Calculated properties

Q: What does PET-OMAD-S (machine-learned potential) give for Ga7P4As3 [R3m, No. 160]?
A: The arithmetic mean of the Voigt and Reuss shear moduli is 41.38 GPa, the modulus of elasticity (Hill average) is 104.2 GPa, the second-order elastic constant C11 is 135.9 GPa, the second-order elastic constant C12 is 45.64 GPa, the second-order elastic constant C13 is 35.52 GPa and the second-order elastic constant C33 is 144.3 GPa.

Q: What does HSE06 hybrid DFT give for magnesium boron nitride [P4/mmm, No. 123] (under uniaxial strain of +2% in the [001] direction)?
A: The calculated band gap is 1.45 eV.

Q: What does DD-PBE0 give for ThCs2Cl4IBr [Cm, No. 8]?
A: The calculated E_g (direct) is 6.880 eV.

Task: estimate the HSE12s result for nickel disulfide [P-3m1, No. 164].
Answer: density of states N(E) averaged over approximately E_F ± 0.2 eV 0.299 states/eV per atom and average band velocity magnitude at E_F 3.590 10⁵ m/s